Within hybrid DFT (HSE06), CrNbN in P4/nmm (remark: doubtful: it includes the strain energy of another functional's geometry) is found to have a formation enthalpy of -0.52 eV atom⁻¹. the Co$_{2}$Zr$_{3}$Mg(1 1 0) surface in P4/mmm (slab thickness = 6.5 Å) was studied in PET-OMat-S (machine-learned potential), where its surface energy γ equals 1.11 J/m². A neutral titanium vacancy in V$_{11}$Ti$_{2}$ in R$\bar{3}$m (V-rich limit, 52-atom supercell) was studied in PET-OMAD-S (machine-learned potential), where its defect formation energy equals 3.44 eV. Within HLE17, Ta substituting for W (site 1 of 2) in Sr3WO6 in R-3 (1 in 4) is found to have a net spin magnetic moment per cell of 1 μB and a largest local magnetic moment (spin contribution) of 0.111 μB.